Simulation summary

Q: What does DFT (r2SCAN) give for FeCu₂Al₄ intermetallic in I4/mmm?
A: The magnetic moment is 0.0 μB/atom.

Q: What does r²SCAN+rVV10 give for LaAg₅Cd₇ intermetallic in Imm2?
A: The magnetic moment is 0.0 μB/atom.

Task: estimate the DFT (r2SCAN) result for the scandium iron silicide ScFe₂Si₂ in Pbcm.
Answer: magnetic moment 0.0 μB/atom

Task: estimate the r²SCAN+U result for Fe1 O12 P3 Ti1 Zn1 in R3c.
Answer: magnetic moment 0.0 μB/atom

Task: estimate the r²SCAN+rVV10 result for As1 In1 Se1 in Pnma.
Answer: magnetic moment 0.0 μB/atom

Task: estimate the DFT (r2SCAN) result for CaB2C6 in Cccm.
Answer: magnetic moment 0.0 μB/atom

Q: What does DFT (r2SCAN) give for NbFeGe in P-62m?
A: The magnetic moment is 0.0 μB/atom.

Task: estimate the r²SCAN+U result for the magnesium gallium oxide Mg₁₄Ga₂O₁₇ in Fmm2.
Answer: magnetic moment 0.0 μB/atom

Task: estimate the DFT (r2SCAN) result for Ti6ZnSn in P-6m2.
Answer: magnetic moment 0.0 μB/atom

Q: What does DFT (r2SCAN) give for the titanium zinc antimonide Ti₆ZnSb in Pm-3 (remark: the magnetic order is undecided)?
A: The magnetic moment is 0.1 μB/atom.

Q: What does DFT (r2SCAN) give for monoclinic CeTaO4 in P21/c (remark: the magnetic order is undecided)?
A: The magnetic moment is 0.2 μB/atom.

Q: What does r²SCAN+rVV10 give for In2Te3 in Imm2?
A: The magnetic moment is 0.0 μB/atom.

Q: What does r²SCANh give for Ba8 Mg1 O48 Sr7 Ti16 in I4/mmm?
A: The magnetic moment is 0.0 μB/atom.

Q: What does DFT (r2SCAN) give for ZnSiO₃ ilmenite?
A: The magnetic moment is 0.0 μB/atom.

Task: estimate the r²SCAN+rVV10 result for S4 Te2 Tl3 in C2/c.
Answer: magnetic moment 0.0 μB/atom

Q: What does HSE06+D3 give for defect chalcopyrite CdGa₂Te₄?
A: The magnetic moment is 0.0 μB/atom.